Calculated properties

rev-vdW-DF2 gives the reaction Ti(N(CH3)2)2Cl2* → Ti(CH3NCH2)(N(CH3)2)Cl2* + H* on Si/Ti-terminated Ti5Si3(0001) (remark: this method puts whole depositions too far uphill; the program warned about an electronic state) a reaction energy relative to isolated adsorbed species, without coadsorbate interactions of -1.22 eV.
optB88-vdW//rev-vdW-DF2 gives Ni(CO)(ads) → Ni(ads) + CO(ads) on NiAl(110), mixed Al/Ni termination, Al(CH3) precoverage 4.3 nm⁻² (0.94 nm² surface supercell) (remark: this method puts whole depositions too far uphill) a reaction energy relative to isolated adsorbed species, without coadsorbate interactions of 0.61 eV.
HSE06 on r²SCAN geometries predicts that an In atom (bonded to 5 O; to 6 O without the defect; 3.66 Å from the defect) at an O vacancy (charge 0; the missing O was bonded to 3 In and 1 Zn; nearest metals In at 1.6 Å, Zn at 1.8 Å, In at 2.0 Å, In at 2.9 Å and In at 3.7 Å) in a-In-Zn-O (cation ratio In:Zn = 2:1) (remark: such values missed their lab check, which had only other elements; a learned potential made the glass; includes a lasting rearrangement of the glass) has a C_Q(¹¹⁵In) of -97 MHz.
r2SCAN meta-GGA predicts that (Li, Hf) co-doped layered hexagonal AlN with 4.17% Li and 8.33% Hf on the cation sites, layers held flat (0 GPa, Al42Hf4Li2N48 quasirandom supercell, single configuration) (remark: not checked against measurements) has a relative energy with respect to the wurtzite phase of 165.3 meV per formula unit.
DFT (PBEsol) gives the band of the bend of OH bonded to Ir and Si (one mode per cell) at the reacting site after the step O-H* + Ir(EtCp)(cod) → O-Ir(cod)* + EtCpH (cod = 1,5-cyclooctadiene) on α-cristobalite SiO2(101) surface with 4.9 single silanol groups per nm² (1.6 nm² supercell) (remark: not checked against measurements; another conformer than in r2SCAN+rVV10; the product may have lower forms; rough, from few k-points) an in-plane infrared intensity Ix + Iy per cell of 120 km/mol.
HSE06-D3(BJ)//r²SCAN+rVV10 predicts that the reaction Fe* + F* + Sn(acac)2(g) → Fe(acac)* + SnF(acac)(g) at a top Fe atom (originally bonded to 5 F) on FeF3(01-12) at its fivefold site (1.33 nm² cell) (remark: not checked against measurements) has a ligand uptake energy (negative = exothermic) of -0.97 eV.
HSE06 on r²SCAN+rVV10 geometries gives Sr-doped m-HfO2 (space group P21/c), 3.12 cat.% Sr, with 1.56% compensating and 1.56% uncompensated vacancies on the O sites (0 GPa, Hf31SrO62 quasirandom supercell, single configuration) (remark: not checked against measurements) a highest occupied level relative to that of the polar Pca2_1 phase, aligned at the anions of 0.81 eV and an E_CBM − E_CBM(polar Pca21 phase), aligned at the anions of 0.19 eV.
r2SCAN meta-GGA predicts that a Ga atom (with a share of the trapped electrons; neighbours O at 1.89, 1.90 and 1.93 Å; nearest metal Zn at 2.53 Å; 1.65 Å from the defect) at an O vacancy (charge 0; the missing O was bonded to 1 In, 1 Ga and 1 Zn; nearest metals Zn at 1.5 Å, Ga at 1.7 Å, In at 2.5 Å, In at 3.1 Å and Ga at 3.4 Å) in amorphous In-Ga-Zn oxide (In:Ga:Zn = 3:2:1) (remark: such values missed their lab check; a learned potential made the glass) has a ⁷¹Ga quadrupole coupling constant (C_Q) of -17.1 MHz and an asymmetry parameter of the nuclear quadrupole interaction of 0.17.
r²SCAN on HSE06 geometries gives magnesium incorporated on the silicon sublattice next to germanium incorporated on the silicon sublattice in beta-silicon nitride (charge -1, spin 1/2, about Cs symmetry, nucleus: Si with 4 N at 1.72 to 1.74 Å, 3.41 Å from the atom with the most spin, mean of 2 alike) a Voronoi spin population of the atom of 0.000 electrons.
harmonic transition-state theory on rev-vdW-DF2 predicts that the reaction Ru(hfac)2(CO)2* → Ru(hfac)(CO)2* + hfac* on Ru(0001) precovered with 3.8 CO per nm² (1.59 nm² cell, hfac: hexafluoroacetylacetonate) (remark: this method missed its lab check on clean surfaces' barriers; a lower path may have been missed; DFT didn't follow the whole path; an earlier saddle may be higher; may be too fast, as any rise to the separated fragments isn't counted) has a log10 of the forward rate constant in s⁻¹ at 200 °C of 7.7, a log10 of the forward rate constant in s⁻¹ at 300 °C of 8.8, a log10 of the forward rate constant in s⁻¹ at 400 °C of 9.6 and a common logarithm of the reaction probability per surface collision from the gas phase at 300 °C, layer blocking not included of 0.0.
optB88-vdW//rev-vdW-DF2 predicts that the reaction Co(CH2CHCH2)(CO)3* → Co(CO)3* + CH2CHCH2* on Si-terminated CoSi2(111) precovered with 16.1 Si per nm² (1.49 nm² cell) (remark: the same calculation in rev-vdW-DF2 missed its lab check on clean surfaces' barriers) has an intrinsic activation energy of the surface step, from the adsorbed reactant of 1.17 eV and a saddle-point energy with respect to the gaseous reactant of 0.12 eV.
RPBE predicts that near-interface oxygen vacancy in a-HfO2/a-SiO2, structural model 2 (1.2 Å into the amorphous SiO2 from interface 1, total charge 0, reaction: Si-Si + H2O → Si-OH + H-Si) (remark: one path at one site in one model; not checked against measurements) has a relative energy of the initial state (zero: separated neutral site and H2O gas molecule) of 0.10 eV, an ETS − E(site⁰) − E(H2O, gas) of 2.43 eV and an energy change from the isolated neutral site and gaseous H2O to the final state of 0.59 eV.